With GGA-PBE, we obtain for In3NPAs (P3m1) (-1.5% uniaxial strain along [0001]) a cell length a of 4.059 angstrom, a lattice parameter c of 9.910 angstrom, a mass density of 5.453 g/cm³, a mean nearest-neighbour distance of 2.393 angstrom, a min. N–1NN distance of 2.166 angstrom and a maximum first-shell bond length around nitrogen of 2.401 angstrom.
With GGA-PBE, we obtain for ordered NiGa0.5Al0.5 (P4/mmm) a cell length a of 4.093 angstrom, a lattice parameter c of 2.927 angstrom, a mass density of 7.250 g/cm³, a mean nearest-neighbour distance of 2.516 angstrom, a min. Ga–1NN distance of 2.516 angstrom and a maximum first-shell bond length around gallium of 2.516 angstrom.
With GGA-PBEsol, we obtain for FeCoPtNi (Pmmm) a cell length a of 3.589 angstrom, a unit cell dimension b of 3.617 angstrom, a lattice parameter c of 3.696 angstrom, a mass density of 12.76 g/cm³, a mean nearest-neighbour distance of 2.548 angstrom and a min. Pt–1NN distance of 2.548 angstrom.
Calculations on ReSTe (R3m) (at 2 GPa) with PBE+D3(BJ) yield a cell length a of 3.208 angstrom, a lattice parameter c of 19.28 angstrom, a mass density of 10.02 g/cm³ and a mean nearest-neighbour distance of 2.491 angstrom.